Simulation summary

| Compound | System | Theory | Bader charge of Cr [e] | Hirshfeld moment of Cr [μB] | Net spin moment [μB] | Shortest Cr-S distance [Å] | Shortest Cr-Hf distance [Å] |
|---|---|---|---|---|---|---|---|
| Cr adatom on a free-standing 1T-HfS₂ monolayer with a nearest-neighbour S divacancy across the layer, one vacancy in the top and one in the bottom face | at its adsorption site | r²SCAN+rVV10 | 0.19 | 4.18 | 4 | 2.40 | 2.82 |